Simulation summary

- the reaction NH3* + F* → NH2* + HF* on Al/Co-terminated CoAl(110): harmonic transition-state theory on optB88-vdW//rev-vdW-DF2 (remark: the same calculation in rev-vdW-DF2 missed its lab check on barriers; a lower minimum lies just before the saddle) log10 of the forward rate constant in s⁻¹ at 200 °C, per site at unit coverages 1.2, log10 of the forward rate constant in s⁻¹ at 300 °C, per site at unit coverages 3.1, log10 of the forward rate constant in s⁻¹ at 400 °C, per site at unit coverages 4.4
- CF4 adsorbed on Rh(111): detailed balance with unit sticking on r2SCAN+rVV10//rev-vdW-DF2 (remark: the same calculation in rev-vdW-DF2 missed its lab check on binding energies; the slab's lower magnetic state isn't used) log10(k_des/s⁻¹) at 200 °C 12.4, log10(k_des/s⁻¹) at 300 °C 12.7, log10(k_des/s⁻¹) at 400 °C 12.8
- gas-phase dissociation W(O)Me → WO + CH3: B2GP-PLYP-D3(BJ)//ωB97X-D3(BJ) (remark: not checked against measurements; a ground state's spin is unsure) bond dissociation energy at 0 K 2.63 eV
- single Cu atom on free-standing graphene with a mono-H-terminated divacancy (4 rim atoms, one H each), where it lands: r2SCAN+rVV10 (remark: this method missed its lab check) normal distance to the central plane of the 2D layer 2.28 angstrom
- β-Si₃N₄(0001) with mixed OH/NH termination (6.0 and 6.0 groups per nm², respectively), reaction O-H* + butanal → O-(butanal·H)*, 1.50 nm² cell: r2SCAN+rVV10 (remark: an unconfirmed saddle; the slab has a lower form) H–O separation at the saddle point for the bond that forms 2.07 angstrom, C–O separation at the saddle point for the bond that forms 1.55 angstrom, O–H separation at the saddle point for the bond that breaks 1.86 angstrom, lower bound on ν_imag of the transition state 61 cm-1
- gaseous PdO2⁺, doublet, cation of: palladium dioxide: ωB97X-D3(BJ) shortest Pd–O bond length (central atom to ligand) 1.788 angstrom, maximum Pd–O distance (central atom to ligand) 1.922 angstrom, ∠O–Pd–O 180 °
- Cu atom dissolved interstitially in amorphous GeSe, mean over cells' lowest sites: r²SCAN (remark: not checked against measurements; a learned potential made the glass) transition level ε(−/+) measured from the VBM 0.46 eV
- clean (110) surface of molybdenum, reaction Mo(NtBu)2(NMe2)2 → Mo(NtBu)(NMe2)2* + NtBu* (Mo(NtBu)2(NMe2)2 = bis(tert-butylimido)bis(dimethylamido)molybdenum) at a full inhibitor layer of ethanol (bound by EtOH → C2H5O* + ½ H2; 5.9 per nm²), less one molecule per cell,, 1.54 nm² cell: rev-vdW-DF2//r2SCAN+rVV10 (remark: not checked against measurements; a product has no bond to the surface, and might desorb; the reference layer relaxed to a lower form) reaction energy before product desorption, relative to the separated reactants 2.75 eV